First-principles data

PBE+D3(BJ) predicts that W3MoS2Se6 (P3m1) (-0.8% biaxial strain in the (0001) plane) has a strain normal to the (0001) plane of 0.302 %. PBEsol predicts that tetragonal Pb₃S₂Se (I4/mmm) has a lowest optical phonon at the zone centre (negative if imaginary) of 27.20 cm⁻¹. PBEsol gives purple plague (gold dialuminide) (Fm-3m) (+0.75% uniaxial strain along [001]) (remark: without LO-TO splitting) a top optical phonon of 268 cm-1. PBEsol gives hexagonal AgBSi (P6₃/mmc) a lattice constant a of 3.429 Å, a lattice constant c of 8.097 Å, a density of 5.912 g/cm³, a mean distance to the nearest neighbour of 2.264 Å, a shortest distance from Si to its first shell of neighbours of 1.980 Å and a longest distance from Si to its first shell of neighbours of 1.980 Å. PBE gives CsCl-type YZn (-1% biaxial strain in the (111) plane) (remark: without LO-TO splitting) a top optical phonon of 161 cm-1. MEAM (force field) predicts that monoclinic Co₄Cu (Cm) has a volume of 11.3 Å³/atom. r2SCAN predicts that monoclinic ordered In₀.₃₇₅Ga₀.₂₅Al₀.₃₇₅P (Cm) (+0.75% biaxial strain in the (001) plane) has a volume of 22.5 Å³/atom. PBEsol predicts that cubic NbO (niobium(II) oxide) (Pm-3m) (-2% biaxial strain in the (001) plane) has a density of 7.615 g/cm³, a mean distance to the nearest neighbour of 2.054 Å, a shortest distance from Nb to its first shell of neighbours of 2.054 Å, a longest distance from Nb to its first shell of neighbours of 2.111 Å and a strain normal to the (001) plane of 0.748 %. When unstrained NbO (cubic, Pm-3m) is measured, the density is 7.3 g/cm³ (theoretical density). LDA gives γ-phosphorus(V) nitride a theoretical smallest direct gap of 3.145 eV. optB88-vdW gives rhombohedral BeCu₄O₆ (R-3m) (remark: doubtful) a volume of 11.5 Å³/atom. PBE predicts that monoclinic ordered Ga₀.₄Al₀.₆P₀.₄As₀.₆ (Cm) has a theoretical band gap of 1.44 eV. rSCAN gives cubic NbRu₂Ir (Fm-3m) an energy of formation of 0.14 eV/atom.